Calculated properties

Task: estimate the PET-OMat-S (machine-learned potential) result for Ca2Ag6AlGa3 (P-6m2).
Answer: shear modulus (Hill average) 29.04 GPa, Young's modulus (Hill average) 76.24 GPa, elastic constant C11 104.2 GPa, elastic constant C12 52.06 GPa, elastic constant C13 42.08 GPa and elastic constant C33 129.7 GPa

Task: estimate the DFT-PBEsol result for Al4Ga3InCa2Ba2 (I4mm).
Answer: formation energy -0.39 eV/atom

Task: estimate the MACE-MPA-0 (machine-learned potential) result for double perovskite strontium aluminum niobate (+1% biaxial strain in the (110) plane).
Answer: volume 12.4 Å³/atom

Q: What does DFT-r2SCAN give for CuCo2Nb3 (P-3m1) (+2% uniaxial strain along [11-20])?
A: The volume is 14.3 Å³/atom.